KRbLaYTe₄ in P2/m
functional: hybrid DFT (HSE06)
shortest center-to-vertex distance in the La coordination polyhedron: 3.215 Å
maximum first-shell La–neighbour separation r_max: 3.228 Å

La₆Sb₃Se₂S in C2/m
functional: DFT (r2SCAN)
shortest center-to-vertex distance in the La coordination polyhedron: 3.089 Å
maximum first-shell La–neighbour separation r_max: 3.219 Å